DFT results

When one impact of a neutral 5 eV Cl atom on uncovered (-111) face of HfO2 in the monoclinic phase (incident along the normal, aimed at a point 0.1 Å from the highest Hf atom, on a line that passes 1.69 Å from O at the top and 0.10 Å from Hf 0.9 Å below the top, slab at 0 K, depths below the host's highest atom, negative above it) is calculated with r2SCAN molecular dynamics (remark: one trajectory, not a mean), the E_kin of the slab at 72.9 fs is 2.20 eV, the E_kin of the slab at 90.2 fs is 1.37 eV, the E_kin of the slab at 109.6 fs is 1.21 eV and the E_kin of the slab at 151.4 fs is 1.39 eV.

We ran r2SCAN molecular dynamics on one impact of a neutral 25 eV He atom on bare W(100) (incident along the normal, on a line that passes 1.08 Å from W at the top and 1.44 Å from W 1.5 Å below the top, slab at 0 K, depths below the host's highest atom, negative above it) (remark: one trajectory, not a mean) and found that its E_kin of the slab at 12.4 fs is 0.24 eV, its E_kin of the slab at 15.1 fs is 0.79 eV, its E_kin of the slab at 19.1 fs is 1.71 eV, its E_kin of the slab at 20.6 fs is 2.27 eV, its E_kin of the slab at 28.7 fs is 3.41 eV and its E_kin of the slab at 33.5 fs is 3.84 eV.

When one impact of a neutral 50 eV Ar atom on Cu(111) without adsorbates (impact along the surface normal, target point offset 0.1 Å from the center of the largest top-layer opening, initial lateral distances 1.36 and 1.47 Å to top Cu atoms, substrate temperature 0 K, depths referenced to the highest host atom, positive inward) is calculated with r2SCAN molecular dynamics (remark: one trajectory, not a mean), the E_kin of the slab at 393.1 fs is 6.42 eV.

When one impact of a neutral 6.8 eV Xe atom on Pt(111) without adsorbates (30° off-normal incidence, aimed along a line 0.83 Å from one top-layer Pt atom and 1.94 Å from another, substrate temperature 0 K, depths relative to the highest substrate atom, negative above it) is calculated with r2SCAN molecular dynamics (remark: one trajectory, not a mean), the E_kin of the slab at 126.4 fs is 2.86 eV, the E_kin of the slab at 162.4 fs is 2.11 eV, the E_kin of the slab at 198.4 fs is 1.52 eV, the E_kin of the slab at 234.4 fs is 1.55 eV, the E_kin of the slab at 270.4 fs is 1.46 eV and the E_kin of the slab at 306.4 fs is 1.80 eV.

When one impact of a neutral 25 eV Ar atom on Mo(110), with half a layer of O in threefold hollows (2×1) (incidence: normal, impact parameters: 0.72 Å (O, 1.1 Å above origin) and 0.97 Å (Mo, 0.1 Å below origin), slab temperature: 0 K, depth origin: topmost host atom, positive downward) is calculated with r2SCAN molecular dynamics (remark: one trajectory, not a mean), the E_kin of the slab at 311.5 fs is 5.99 eV.

We ran r2SCAN molecular dynamics on one impact of a neutral 5 eV Cl atom on rearranged form of amorphous SiO2 with F (incident along the normal, aimed at a point 0.1 Å from the highest Si atom, on a line that passes 0.89 Å from F 0.8 Å above the top and 0.10 Å from Si 0.4 Å below the top, slab at 0 K, depths below the host's highest atom, negative above it) (remark: one trajectory, not a mean; a learned potential made the glass) and found that its E_kin of the slab at 112.4 fs is 1.76 eV, its E_kin of the slab at 154.3 fs is 2.22 eV, its E_kin of the slab at 190.3 fs is 2.10 eV, its E_kin of the slab at 217.3 fs is 1.68 eV and its E_kin of the slab at 259.3 fs is 1.69 eV.

We ran r2SCAN molecular dynamics on one impact of a neutral 12 eV He atom on clean Si(100) (p(2×2), buckled dimers) (incident along the normal, aimed at a point 0.1 Å from the middle of the widest gap between the top atoms, on a line that passes 2.00 Å from Si 1.4 Å below the top and 0.10 Å from Si 2.7 Å below the top, slab at 0 K, depths below the host's highest atom, negative above it) (remark: one trajectory, not a mean) and found that its E_kin of the slab at 19.4 fs is 3.28 eV, its E_kin of the slab at 23 fs is 2.84 eV, its E_kin of the slab at 26.4 fs is 2.22 eV, its E_kin of the slab at 29.8 fs is 1.79 eV, its E_kin of the slab at 33.2 fs is 1.58 eV and its E_kin of the slab at 36.5 fs is 1.51 eV.

We ran r2SCAN molecular dynamics on one impact of a neutral 30 eV Ar atom on (0001) graphite surface (impact along the surface normal, target point offset 0.1 Å from the center of the largest top-layer opening, initial lateral distances 1.32 and 1.36 Å to top C atoms, substrate temperature 0 K, depths referenced to the highest host atom, positive inward) (remark: one trajectory, not a mean) and found that its E_kin of the slab at 64.2 fs is 14.42 eV, its E_kin of the slab at 82.4 fs is 14.50 eV, its E_kin of the slab at 98 fs is 8.03 eV, its E_kin of the slab at 138.9 fs is 13.91 eV and its E_kin of the slab at 180.5 fs is 8.61 eV.

We ran r2SCAN molecular dynamics on one impact of a neutral 35 eV Ar atom on MgO(100) surface without adsorbates (incident along the normal, on a line that passes 1.09 Å from O at the top and 1.11 Å from Mg at the top, slab at 0 K, depths below the host's highest atom, negative above it) (remark: the total energy wasn't well conserved; one trajectory, not a mean) and found that its E_kin of the slab at 28 fs is 12.36 eV, its E_kin of the slab at 42.1 fs is 14.40 eV, its E_kin of the slab at 113 fs is 11.05 eV, its E_kin of the slab at 141.8 fs is 9.32 eV, its E_kin of the slab at 176.4 fs is 11.00 eV and its E_kin of the slab at 198.3 fs is 10.92 eV.

We ran r2SCAN molecular dynamics on one impact of a neutral 25 eV Ar atom on structurally reorganized variant of NH2- and NH-bearing amorphous Si3N4 (incident along the normal, on a line that passes 1.32 Å from N 3.1 Å below the top and 1.86 Å from N 2.8 Å below the top, slab at 0 K, depths below the host's highest atom, negative above it) (remark: one trajectory, not a mean; a learned potential made the glass) and found that its E_kin of the slab at 35.3 fs is 6.09 eV, its E_kin of the slab at 53.1 fs is 9.29 eV, its E_kin of the slab at 82.7 fs is 9.46 eV, its E_kin of the slab at 112.5 fs is 7.49 eV, its E_kin of the slab at 143.8 fs is 7.91 eV and its E_kin of the slab at 175 fs is 7.06 eV.